{"formula": "AgHg2GaTe4", "sg": "I-42m, #121", "xc": "DFT (PBEsol)", "C44 [GPa]": 22.16, "Poisson's ratio (Voigt–Reuss–Hill average)": 0.344, "longitudinal acoustic velocity (polycrystalline average) [km s⁻¹]": 3.067, "speed of sound (shear waves, polycrystal) [km s⁻¹]": 1.494, "Debye temperature derived from elastic moduli [K]": 157.3}
{"formula": "Zr6CoSe2", "sg": "P-62m, #189", "xc": "MACE-MPA-0 (machine-learned potential)", "C44 [GPa]": 67.71, "Poisson's ratio (Voigt–Reuss–Hill average)": 0.330, "longitudinal acoustic velocity (polycrystalline average) [km s⁻¹]": 5.437, "speed of sound (shear waves, polycrystal) [km s⁻¹]": 2.742, "Debye temperature derived from elastic moduli [K]": 341.4}